Simulation summary

At the HSE06 on r²SCAN geometries level, an In atom (neighbours O at 2.05, 2.11, 2.12, 2.12 and 2.32 Å; nearest metal Zn at 3.23 Å; 2.29 Å from the defect) at an O vacancy (charge +1; the missing O was bonded to 3 In and 1 Ga; nearest metals In at 2.1 Å, In at 2.3 Å, Ga at 2.7 Å, In at 2.8 Å and In at 3.6 Å) in a-InGaZnO4 cooled at a rate of 270 × 10¹² K/s (remark: a learned potential made the glass; it may ionize in a larger cell; this form is never the stable one in HSE06) shows a site-projected s spin magnetisation (PAW sphere) of 0.005 electrons, a p-projected spin density integrated over the atomic PAW sphere of 0.004 electrons and an on-site d spin population (PAW sphere) of 0.003 electrons.